Simulation summary

Compound & Space group & Functional & Mean electron effective mass [m_e] \\
\hline
Na$_{2}$GeBr$_{4}$ & Cmmm, #65 & rev-vdW-DF2 & 0.54 \\
BaPbTi$_{3}$O$_{8}$ & Cm, #8 & LDA+U & 2.15 \\